* In6P3Sb2As (space group C2/m): PET-OMat-S (machine-learned potential) transverse sound velocity vt of the polycrystalline aggregate 1.917 km/s, θD^el 221.0 K
* PtPd (space group Pmmn): DFT (PBEsol) transverse sound velocity vt of the polycrystalline aggregate 1.948 km/s, θD^el 267.0 K
* PtSi (space group C2/m): DFT (PBEsol) transverse sound velocity vt of the polycrystalline aggregate 1.534 km/s, θD^el 206.1 K
* BaSrPdAg (space group Amm2): DFT (PBEsol) transverse sound velocity vt of the polycrystalline aggregate 1.617 km/s, θD^el 173.4 K